DFT results

LaYO3 (space group C2/m), (001) surface, 11.4 Å film / LDA / surface energy: 0.93 J/m2
PdNiGeSi (space group Pmc21), (010) surface, 11.9 Å film / r2SCAN / surface energy: 1.70 J/m2
HgSO4 (space group Pmn2_1), (100)-oriented surface, 16.4 Å thick layer / LDA / surface energy: 0.48 J/m2
NaNbO3 (space group R3c), (11-20) surface, 8.1 Å film / LDA / surface energy: 1.28 J/m2
CoFe3 (space group P4/mmm), (110) surface, 7.9 Å film / MEAM (force field) / surface energy: 2.31 J/m2
rhombohedral Bi (space group R-3m), (11-20) surface, 11.4 Å film / RPBE (remark: doubtful: it includes the strain energy of another functional's geometry) / surface energy: 0.26 J/m2; vs measured: Bi (phase not stated): mean surface energy 0.55 J/m² (523 K, approximate value)
WC-type VN, (11-20)-oriented surface, 6.8 Å thick layer / PBEsol / surface energy: 3.68 J/m2
Al2PSb (space group P3m1), (11-20)-oriented surface, 6.1 Å thick layer / PET-MAD-S 1.6 (machine-learned potential) / surface energy: 0.62 J/m2
gamma′-Pt3Al, (111)-oriented surface, 6.7 Å thick layer / RPBE (remark: doubtful: it includes the strain energy of another functional's geometry) / surface energy: 1.36 J/m2
rock-salt LaTe, (001)-oriented surface, 19.5 Å thick layer / PET-OMat-S (machine-learned potential) / surface energy: 0.33 J/m2
α-SnS (space group Pnma), (010)-oriented surface, 8.1 Å thick layer / PBE / surface energy: 0.33 J/m2
alpha-MgH2, (001)-oriented surface, 6.0 Å thick layer / PBE / surface energy: 0.63 J/m2
GeSi2C2Sn (space group P3m1), (11-20)-oriented surface, 6.9 Å thick layer / PBE (remark: doubtful: it includes the strain energy of another functional's geometry) / surface energy: 0.89 J/m2
AuCu3-type YIn3, (111)-oriented surface, 10.5 Å thick layer / PBEsol / surface energy: 0.84 J/m2
Si2CGe (space group R3m), (11-20)-oriented surface, 5.0 Å thick layer / LDA (remark: doubtful: the cell, or its vacuum, may be too small for this result) / surface energy: 0.92 J/m2
MnPdTe2 (space group P-3m1), (10-10) surface, 7.1 Å film / CHGNet 0.3.0 (machine-learned potential) / surface energy: 0.13 J/m2
TiTaW2 (space group Cmm2), (010)-oriented surface, 4.5 Å thick layer / r2SCAN (remark: doubtful: it includes the strain energy of another functional's geometry) / surface energy: 2.84 J/m2
wurtzite BN, (11-20)-oriented surface, 7.6 Å thick layer / PBE / surface energy: 2.17 J/m2
rock-salt InN (space group Fm-3m), (001) surface, 11.6 Å film / PBEsol / surface energy: 0.93 J/m2
Sb4SeTe5 (space group C2/m), (010)-oriented surface, 8.5 Å thick layer / PBE+D3(BJ) (remark: doubtful: it includes the strain energy of another functional's geometry) / surface energy: 0.68 J/m2
hcp Sc, (0001)-oriented surface, 10.2 Å thick layer / PET-OMat-S (machine-learned potential) / surface energy: 1.07 J/m2
PbSiO4 (space group Pmn2_1), (100)-oriented surface, 7.5 Å thick layer / MACE-MPA-0+D3(BJ) (machine-learned potential) / surface energy: 0.69 J/m2
Mg2Zn4S3Te3 (space group Cm), (010) surface, 12.4 Å film / PBEsol+D3(BJ) (remark: doubtful: it includes the strain energy of another functional's geometry) / surface energy: 0.48 J/m2
Co2B (space group I4/mcm), (101)-oriented surface, 7.9 Å thick layer / LDA (remark: doubtful: it includes the strain energy of another functional's geometry) / surface energy: 3.38 J/m2